rev-vdW-DF2//r2SCAN+rVV10 gives a reconstruction of the clean β-phase Si3N4 (0001) face, after HF adsorption (4.7 molecules nm⁻²) (1.50 nm² cell) (remark: a rebuilt layer, which a real surface needn't reach) a shift of the vacuum level from the unmodified surface (against the potential deep in the slab) of -0.27 eV.

rev-vdW-DF2//r2SCAN+rVV10 predicts that HF-treated Al2O3(1-102) (alpha phase, bare before treatment, 12.3 molecules adsorbed per nm²) (1.22 nm² cell) (remark: a rebuilt layer, which a real surface needn't reach) has a shift of the vacuum level from the unmodified surface (against the potential deep in the slab) of 1.18 eV.